Simulation summary

At the DFT-r2SCAN level, V5CrMn6 (space group #71) shows a volume of 13.5 Å³/atom.